Calculations on Cu3Ag2Zn (Cmmm) with r2SCAN yield a D(E) averaged from about 0.4 eV below to about 0.4 eV above EF of 0.270 states/eV per atom.
With HSE06, we obtain for a (100)-oriented surface of Ni3Cu (Imm2, No. 44) (t_film = 7.4 Å) (remark: doubtful) a work function φ of 4.3 eV.
With PBEsol, we obtain for IrCo2Ni (P-6m2, No. 187) a vL (polycrystal) of 5.682 km/s, a S-wave velocity of the polycrystalline material of 3.098 km/s and a θD from elastic constants of 453.5 K.
With SevenNet-l3i5 (machine-learned potential), we obtain for a (0001)-oriented surface of VPd3 (P63/mmc, No. 194) (t_film = 4.4 Å) a surface energy σ of 1.0 J m-2.
With r2SCAN, we obtain for the point defect Bi(Se) (site 2 of 2) in Pb3SSeTe (P3m1, No. 156) (1 out of 6) (remark: doubtful) a net spin magnetization integrated over the cell of 0.250 μ_B and a largest local spin magnetic moment μ_spin of 0.074 μ_B.
Calculations on Hf substituting for Zr in ZrPtPd2 (P4/mmm) (1 in 8) with r2SCAN yield an a-axis length of 3.982 Å, a cell parameter along the c axis of 4.047 Å, a doped-site bond distance d_avg, averaged over the 12 nearest neighbours of 2.825 Å and a relative variation of the volume per atom of -0.151 %.
Calculations on P substituting for O in BaB2PbO6 (R-3) (1 in 24) with r2SCAN0 yield a calculated widest band gap in the vicinity of the Fermi level of 3.693 eV, a calculated highest occupied to lowest unoccupied eigenvalue gap of 3.693 eV, a net spin magnetization integrated over the cell of 1 μ_B and a largest local spin magnetic moment μ_spin of 0.407 μ_B.
Calculations on SnSeTe (Pnma, No. 62) with PBEsol yield a calculated bandgap energy of 0.0 eV.
Calculations on a (11-20) film of Ba2PdGe (~9 Å thick, indexed on the ordered crystal's axes, outermost Pd replaced by Ni) with PBEsol yield a work function φ of 2.6 eV.
With HSE06, we obtain for the point defect P(C) in cubic niobium monocarbide (1 out of 27) (remark: doubtful) a substitution energy of 1.4 eV.
Calculations on the (110) surface of MgVO3 (Cmcm) (14.0 Å film) with PBEsol yield a surface energy σ of 1.2 J m-2.
Calculations on the point defect Ti(Fe) in ferric vanadate (Pnc2, No. 30) (1 out of 4) with r2SCAN+rVV10 (remark: not the ground state; doubtful: it includes the strain energy of another functional's geometry) yield a substitution energy of -5.1 eV.
Calculations on O substituting for N (site 1 of 4) in ScIn7N8 (C2/m) (1 in 16) with vdW-DF-cx yield a calculated highest occupied to lowest unoccupied eigenvalue gap of 0.000 eV.
With vdW-DF-cx, we obtain for Y3AgAl3Ge2 (P-62m, No. 189) a D(E) averaged from about 0.2 eV below to about 0.2 eV above EF of 0.449 states/eV per atom.
With HSE06, we obtain for a (10-10) film of Hf6AgSb2 (about 13 Å thick (on the ordered crystal's own axes), with Ti for the outermost Hf) a total magnetic moment per atom of 0.3 μ_B/atom.
With r2SCAN+D3(BJ)-ATM, we obtain for the point defect In(i)^{×} in Y2ScInN4 (Pmm2, No. 25) (relative to the pure elements, supercell of 32 atoms) an E_form of 9.1 eV.
Calculations on the point defect In(i)^{×} in Ca5In (P4/mmm, No. 123) (24-site supercell) with r2SCAN yield a D(E) averaged from about 0.4 eV below to about 0.4 eV above EF of 0.868 states/eV per atom.
With LDA (VWN), we obtain for PtNi3Ge2 (P4mm, No. 99) a D(E) averaged from about 0.4 eV below to about 0.4 eV above EF of 0.290 states/eV per atom.
Calculations on a neutral Fe vacancy (13-fold site) in Fe6Al2B (P-62m) (27-atom cell) with r2SCAN yield a mean outward NN displacement Δr around the defect of -0.024 Å and a maximum change in position of a host atom of 0.116 Å.
Calculations on cubic perovskite BaMoO3 (Pm-3m, No. 221) with TM yield a D(E) averaged from about 0.4 eV below to about 0.4 eV above EF of 0.419 states/eV per atom.
With r2SCAN+D3(BJ), we obtain for the point defect As(Ga)^{×} (next to 2 P and 2 Sb) in Ga4PAsSb2 (Pmm2, No. 25) (relative to the pure elements, supercell of 32 atoms) an E_form of 1.7 eV.
Calculations on the point defect Mg(Zn) in Sr2ZnIn2 (C2/m, No. 12) (1 out of 6) with r2SCAN yield a D(E) averaged from about 0.4 eV below to about 0.4 eV above EF of 0.632 states/eV per atom.
With HSE06, we obtain for a (001)-oriented surface of Ge2Si3 (C2/c, No. 15) (H-capped slab of thickness 12.4 Å) an EA of 3.3 eV.
With vdW-DF-cx, we obtain for Pt substituting for Ge in post-perovskite MgGeO3 (Cmcm) (1 in 6) (remark: doubtful: it includes the strain energy of another functional's geometry) a substitution energy of 3.6 eV.
Calculations on Sc2GaAlN4 (Cm, No. 8) with SCAN+rVV10 yield a calculated widest band gap in the vicinity of the Fermi level of 2.587 eV and a calculated highest occupied to lowest unoccupied eigenvalue gap of 2.587 eV.
With r2SCAN, we obtain for LaYSn2Sb2O12 (P31m) an atomic volume of 14 Å3/atom.
Calculations on Si substituting for Sb in Y8Sb3Te4S (R-3m) (1 in 6) with OFR2 yield a D(E) averaged from about 0.4 eV below to about 0.4 eV above EF of 0.424 states/eV per atom.
Calculations on a (11-20)-oriented surface of SrYPt2P2 (P-3m1, No. 164) (t_film = 8.2 Å) with PBEsol yield a D(E) averaged from about 0.2 eV below to about 0.2 eV above EF of 0.649 states/eV per atom.
Calculations on the point defect W(Zr) in cubic Laves phase ZrCr2 (1 out of 8) with r2SCAN yield an a-axis length of 7.047 Å, a doped-site bond distance d_avg, averaged over the 16 nearest neighbours of 2.925 Å and a relative variation of the volume per atom of -1.870 %.
Calculations on a (110)-oriented surface of Ru3B (Cmcm, No. 63) (t_film = 5.3 Å) with HSE06 yield a D(E) averaged from about 0.2 eV below to about 0.2 eV above EF of 0.596 states/eV per atom.
With r2SCAN, we obtain for Ti2Ag (I4/mmm, No. 139) a D(E) averaged from about 0.4 eV below to about 0.4 eV above EF of 0.718 states/eV per atom.
Calculations on a (110) film of V2Mo (thickness ≈ 11 Å, Nb substituted for the outermost V) with rev-vdW-DF2 yield a work function φ of 5.1 eV.